Calculations on AgAlTiO₄ (I4̄, tetragonal) with PBEsol yield a volume of 14.9 Å³/atom.